According to LDA, La2TiRuO6 in P4/mmm, No. 123 has a cell length a of 3.915 angstrom, a unit-cell parameter c of 7.660 angstrom, a density of 7.393 g/cm³ and a nearest-neighbor distance averaged over all atoms of 2.076 angstrom.